Calculated properties

According to r²SCAN, Y2Co3RhB4C2 in C222, #21 has a heat of formation of -0.51 eV per atom.

According to OFR2, LaZn2In in Fm-3m, #225 (remark: doubtful: it includes the strain energy of another functional's geometry) has a heat of formation of -0.38 eV per atom.

At the MACE-MPA-0 (machine-learned potential) level, HgMn6Te7 in I-4m2 shows a heat of formation of -0.15 eV per atom.

At the r²SCAN level, WRh3 in I4/mmm, #139 shows a heat of formation of -0.24 eV per atom.

At the SCAN level, Mn2Co3Si in P63/mmc, #194 (remark: doubtful: it includes the strain energy of another functional's geometry) shows a heat of formation of -0.27 eV per atom.

According to optPBE-vdW, Cd5Be3Se6Te2 in R3m, #160 (remark: doubtful: it includes the strain energy of another functional's geometry) has a heat of formation of -0.48 eV per atom.

At the HSE level, MnRu2Co3 in C2/m, #12 (remark: doubtful: it includes the strain energy of another functional's geometry) shows a heat of formation of 0.21 eV per atom.

At the LDA level, Nb2CrB6 in P6/mmm, #191 shows a heat of formation of -0.64 eV per atom.

At the LDA level, Th2NAsO in Cm, #8 (remark: doubtful: it includes the strain energy of another functional's geometry) shows a heat of formation of -2.51 eV per atom.

At the GGA-PBEsol level, TaCu5 in Cmmm, #65 shows a heat of formation of 0.15 eV per atom.

According to WC, Hf4TiW in Amm2, #38 (remark: doubtful: it includes the strain energy of another functional's geometry) has a heat of formation of 0.10 eV per atom.

At the r²SCAN level, NbCrW4CN5 in Pm, #6 shows a heat of formation of -0.51 eV per atom.

According to HSE, MoCo4Al5 in P4/mmm, #123 (remark: doubtful: it includes the strain energy of another functional's geometry) has a heat of formation of -0.38 eV per atom.

According to MACE-MPA-0+D3(BJ) (machine-learned potential), SrZrO3 in Cmcm, #63 has a heat of formation of -3.49 eV per atom. Experimentally, SrZrO3 (Pnma) has a formation enthalpy of -1767.3 kJ/mol (298 K).

At the HSE level, V2WMo2 in R-3m, #166 shows a heat of formation of -0.13 eV per atom.

At the PET-OMat-S (machine-learned potential) level, HfTi2Fe3Rh3Ga3 in Imm2, #44 shows a heat of formation of -0.62 eV per atom.